r2SCAN meta-GGA predicts that Ga3In3Fe2Sc8 (I4/mmm, #139) has a theoretical density of 5.581 g cm⁻³, a ⟨dNN⟩ of 2.887 angstrom, a unit-cell edge length a of 4.608 angstrom, a lattice parameter c of 28.72 angstrom, an average distance from Ga to its 14 nearest neighbors of 3.165 angstrom and an average distance from In to its 14 nearest neighbors of 3.164 angstrom.